According to LAK, AlN (biaxially strained by -0.75% in the (0001) plane) has an E(ε) − E(0) of 1.938 meV atom⁻¹ and a half-trace of the in-plane stress tensor (compression negative) of -3.874 GPa.